Simulation summary

When ZrAgInAl (Pmmm) is calculated with PET-MAD-S 1.6 (machine-learned potential), the minimum optical phonon frequency ω_min at the Γ point (imaginary modes negative) is 95.45 1/cm.

We ran r2SCAN on Co2PtNi (I4/mmm) (-2% biaxial strain in the (100) plane) and found that its minimum optical phonon frequency ω_min at the Γ point (imaginary modes negative) is 155.3 1/cm.

When MgLu3O (Pm-3m) (+1% biaxial strain in the (111) plane) is calculated with PET-OMAD-S (machine-learned potential), the minimum optical phonon frequency ω_min at the Γ point (imaginary modes negative) is 91.44 1/cm.

We ran PBEsol on LaFe2C2 (I4/mmm) (+3% biaxial strain in the (001) plane) and found that its minimum optical phonon frequency ω_min at the Γ point (imaginary modes negative) is 100.5 1/cm.

We ran Tersoff (force field) on SiGe (P3m1) (4.5 GPa) and found that its minimum optical phonon frequency ω_min at the Γ point (imaginary modes negative) is 71.89 1/cm.

When Ag2ZnI4 (I-4) is calculated with PBEsol, the minimum optical phonon frequency ω_min at the Γ point (imaginary modes negative) is 31.01 1/cm, the average high-frequency dielectric constant is 5.194, the directionally averaged long-wavelength refractive index is 2.279 and the birefringence (ne − no) is -0.023.

When Ba₂HfZrP₄ (P2/m) is calculated with PBEsol, the minimum optical phonon frequency ω_min at the Γ point (imaginary modes negative) is 79.04 1/cm.

We ran SevenNet-0 (machine-learned potential) on BiVO₄ (I4₁/a) (at the lattice parameters of YVO₄) and found that its minimum optical phonon frequency ω_min at the Γ point (imaginary modes negative) is 83.85 1/cm.